Simulation summary

* RbPTeO5 in P-1, triclinic: DFT-r2SCAN mean Rb Bader volume 26.4 Å³, mean P Bader volume 2.9 Å³, mean Te Bader volume 18.7 Å³, mean O Bader volume 16.3 Å³
* CsNbO(SO4)2 in Pnma, orthorhombic: DFT-r2SCAN mean Cs Bader volume 37.5 Å³, mean Nb Bader volume 9.7 Å³, mean S Bader volume 3.6 Å³, mean O Bader volume 16.7 Å³
* RhTiRuSe4 in Cm, monoclinic: DFT-r2SCAN mean Rh Bader volume 15.8 Å³, mean Ti Bader volume 9.8 Å³, mean Ru Bader volume 15.4 Å³, mean Se Bader volume 22.1 Å³
* Ag3SbI2F6 in C2/m: DFT-r2SCAN mean Ag Bader volume 23.4 Å³, mean Sb Bader volume 8.3 Å³, mean I Bader volume 39.5 Å³, mean F Bader volume 15.7 Å³